Computed values

Calculations on an unsupported 6-cation-layer ZrO2 (001) slab cleaved from the tetragonal P42/nmc phase (clean slab, indexed to a 3.6 × 3.6 × 5.2 Å bulk cell) with HSE06 on r²SCAN+rVV10 geometries (remark: not checked against measurements) yield a surface formation energy (mean of both faces) of 1.27 J m-2, an energy above the bulk monoclinic (P21/c) polymorph of 437.6 meV per cation, a bulk energy of the parent phase with respect to monoclinic P21/c bulk of 95.3 meV per cation and an abs. face-to-face vacuum-level offset of 0.00 eV.
With r²SCAN on r²SCAN+rVV10 geometries, we obtain for a Pca2_1 Hf0.5Zr0.5O2 (100) slab in vacuum (4 cation layers) (bare faces, alternately stacked Hf and Zr planes, polar direction parallel to c) (remark: not checked against measurements; it may have no barrier to the lower form; only metastable) a surface formation energy (mean of both faces) of 1.56 J m-2, an energy above the bulk monoclinic (P21/c) polymorph of 674.9 meV per cation and an E_vac(P+ face) − E_vac(P− face) of -0.05 eV.